optB88-vdW//rev-vdW-DF2 predicts that CO adsorbed on Si-terminated Mo3Si(110) precovered with 3.0 CO per nm² (supercell area of 1.35 nm²) (remark: the same calculation in rev-vdW-DF2 missed its lab check on clean surfaces) has an adsorption energy E_ads (negative = bound) of -1.63 eV and a change in E_ads with respect to the pristine surface (positive = less strongly bound) of 0.03 eV.
r²SCAN on HSE06 geometries predicts that Ca on Zr's site next to Cl on O's site in monoclinic ZrO2 (P21/c) (charge 0, spin 1/2, on the O site with 3 Zr at a mean 2.09 Å, about C1 symmetry, nucleus: Zr with 7 O at 2.06 to 2.24 Å, 2.22 Å from the atom with the most spin) (remark: this charge is never the stable one; the isotropic part is numerically unsure by about 3 MHz; the isotropic part lacks core polarization; in a test radical the isotropic part was over 25% off the all-electron value) has a ⁹¹Zr isotropic hyperfine coupling constant of 8.08 MHz.
r2SCAN meta-GGA predicts that a metal with a share of the trapped electrons at an O vacancy (charge 0) in amorphous In-Ga-Zn oxide (In:Ga:Zn = 3:1:1) (remark: such values missed their lab check, which had only other elements; a learned potential made the glass; some sites may ionize in a larger cell; some sites aren't minima in HSE06; some sites include a lasting rearrangement of the glass) has an average magnitude of C_Q = e²qQ/h for ¹¹⁵In over the 8 sites with In–O coordination number 5 of 153 MHz.
harmonic transition-state theory on r²SCAN+rVV10//rev-vdW-DF2 gives the reaction SiH3N(CH3)2* → N(CH3)2* + SiH3* on Si-terminated tetragonal WSi2(112) precovered with 9.6 CO per nm² (1.24 nm² cell) (remark: the same calculation in rev-vdW-DF2 missed its lab check on clean surfaces' barriers; the surface itself rearranges; the layer rearranges into a lower form than its reference; an adsorbed state may be short-lived; the layer has a lower arrangement that the search missed; counts from the reactant's rearranged layer; the top may be too high, as its layer is in a higher form than the reactant's; the search may have missed a lower arrangement of the layer; may include a further rebuilding of the surface; the layer is metastable; may be too fast, as any rise to the separated fragments isn't counted) a log10(kf/s⁻¹) at 200 °C of -3.4, a log10(kf/s⁻¹) at 300 °C of -0.9 and a log10(kf/s⁻¹) at 400 °C of 0.9.
r²SCAN+rVV10 on r²SCAN geometries predicts that Ag interstitial in carbon-doped oxide (SiCOH) with CH3:Si = 2:3 (total charge +2, EF halfway between the band edges, sample mean over cells with the metal at each cell's lowest-energy site) (remark: not checked against measurements; the glass is a bond-switching model) has a solution energy referenced to bulk Ag of 6.00 eV and a solution energy relative to an isolated Ag atom of 2.83 eV.
HSE06 hybrid DFT predicts that O on N's site in h-BN (P63/mmc) (net spin 0 μB at charge +1 and 1 μB at charge 0) (remark: the carrier changes its orbital on the way; from an extrapolated curve; such barriers missed their lab check, and real ones can be far lower) has a classical e⁻ capture barrier (CCD curve crossing, q_initial = +1) of 0.02 eV, a Marcus barrier for electron capture in charge state +1 of 0.06 eV and a nonradiative hole capture barrier in the Marcus approximation, charge state 0 before capture of 2.43 eV.
rev-vdW-DF2 gives a parallel bilayer of CdI2-type ZnBr2 on ZrSe2 in AbC BcA stacking (sites lettered from the bottom, anions in capitals, strained to a common lattice) (remark: not checked against measurements) a VBM relative to the vacuum level above of -5.658 eV and a vacuum-aligned CBM (top-side vacuum reference) of -5.289 eV.
r2SCAN meta-GGA predicts that Ni2 Si1 (No. 62) (Co2Si-type phase, cell edges b < a < c, stretched along [100] with zero transverse and shear stresses) has a stiffness of the softest long-wavelength acoustic mode at a tensile strain of 6.2% of 12.4 GPa.
HSE06 on r²SCAN geometries predicts that a Zn atom (bonded to 4 O; 2.40 Å from the defect) at interstitial H (charge -1; as a hydroxyl; nearest metals Zn at 2.2 Å, Zn at 2.4 Å, In at 2.5 Å, Zn at 2.7 Å and In at 2.7 Å) in amorphous phase of In-Ga-Zn-O with 5:1:6 cation stoichiometry (remark: such values missed their lab check; a learned potential made the glass; it may ionize in a larger cell; metals trap two of the electrons, and in HSE06 such forms are almost never as stable as charge +1) has a C_Q(⁶⁷Zn) of -9.5 MHz.
HSE06 on r²SCAN geometries gives an In atom (bonded to 5 O and 1 H; to 6 O without the defect; 2.44 Å from the defect) at interstitial H (charge -1; as H on metal; nearest metals In at 2.0 Å, In at 2.1 Å, In at 2.4 Å, In at 2.8 Å and In at 3.3 Å) in amorphous In2O3 (remark: such values missed their lab check, which had only other elements; a learned potential made the glass; usually not the lowest form at this charge) a QCC C_Q for In-115 of 341 MHz.
B3LYP-D4/C-PCM predicts that the aqueous cleavage of the B-O bond of B(OH)F-OSi(OH)3 (a cluster model of borosilicate glass) by F⁻ with NH4⁺ (with 3 extra water molecules treated explicitly, 1 mol L⁻¹ preassembled etchant, via an associative pathway) (remark: this method missed its lab check; rough, as its top isn't a saddle) has a ΔG(lower → upper point) at T = 25 °C using the barrier-determining pair from ωB97M-V of 79.6 kJ mol⁻¹.
TASK on r²SCAN geometries predicts that substitutional Si_(1−x)Cd_x (Fd-3m, x = 3.12%, [Cd] = 1.5×10²¹ cm⁻³) (periodic dopants in charge state q = 0, undoped lattice parameters from r2SCAN, w/o SOC) (remark: not checked against measurements; its carriers are neither clearly free nor bound; the valence band edge is ill-defined) has a theoretical centre of gravity of the impurity band in the band gap above the top of the valence band of 0.20 eV, a theoretical E_min − E_VBM for the impurity band in the gap of -0.12 eV, a theoretical upper edge of the in-gap impurity band relative to the VBM of 0.62 eV, a filling factor of the impurity band within the energy gap of 38 %, an in-gap IB weight on Cd of 18 % and an in-gap IB weight on the NN atoms of Cd of 31 %.